Within AM05, LaFe3O6 in P3m1 (remark: not the ground state) is found to have a net magnetic moment of 1.48 μB/atom.